Calculated properties

## SrAg2F6 (space group Cmcm, orthorhombic)
r2SCAN shifted to the HSE06 gap results
na(589 nm): 1.72
refractive index for 589 nm light polarised parallel to the b-axis: 1.59
refractive index along the c axis at 589 nm: 1.80

## V6CuAl5 (space group Immm, orthorhombic)
DFT (r2SCAN) results
maximum spin moment within an atomic sphere: 1.70 μB

## Zr5Fe2Pd (space group I4/mcm, tetragonal)
DFT (r2SCAN) results
compression modulus: 110 GPa

## TmBi (space group Fm-3m)
r2SCAN+rVV10 results
compression modulus: 64 GPa

## C22H40N14S4 (space group P-1)
r2SCAN+rVV10 results
density-of-states mass of conduction electrons: 9.7 mₑ
electron effective density of states (Nc) at room temperature: 7.6e+20 cm^-3
energy of the next conduction band above the lowest one: 0.00 eV
effective hole mass: 9.5 mₑ
hole density-of-states effective mass: 8.8 mₑ
hole effective density of states (Nv) at room temperature: 6.5e+20 cm^-3

## Ti3Zn (space group I4/mmm, tetragonal)
DFT (r2SCAN) results
bare conduction-electron plasma energy Ep: 2.70 eV
ħω of the lowest plasmon: 15.64 eV
plasmonic figure of merit −ε′/ε″ at 633 nm: 0.09
αs (opaque sample): 40 %
T_lum (film thickness 10 nm): 21 %
⟨ε2^inter⟩ (800–2500 nm): 44

## Sc2BiTe (space group R3m, rhombohedral)
r2SCAN+rVV10 results
⟨V_Bader⟩(Sc): 13.1 Å3
⟨V_Bader⟩(Bi): 39.9 Å3
⟨V_Bader⟩(Te): 39.3 Å3

## BaZn3 (space group R-3m, rhombohedral)
DFT (r2SCAN) results
formation energy from the elements: -0.2 eV atom⁻¹

## Y6Pd5Pt (space group Cmmm, orthorhombic)
DFT (r2SCAN) results
ε″ (interband, 0.5 eV): 14
ε″ (interband, 0.75 eV): 5.3
ε″ (interband, 1 eV): 4.9
ε″ (interband, 1.25 eV): 9.1
ε″ (interband, 1.5 eV): 12
ε″ (interband, 2 eV): 8.1

## Ca2Pt3Ge (space group R-3m, rhombohedral)
DFT (r2SCAN) results
atomic volume: 18 Å^3/atom

## Ba2Rh2Cu (space group Immm, orthorhombic)
DFT (r2SCAN) results
average Ba Bader charge: 1.08 e
average Rh Bader charge: -0.96 e
average Cu Bader charge: -0.23 e

## KIn2PaCl8 (space group P2/m, monoclinic)
r2SCAN+rVV10 results
hole effective mass perpendicular to the ab plane: 3.1 mₑ
effective hole mass parallel to b: 6.2 mₑ
a-axis hole mass mh,a: 20 mₑ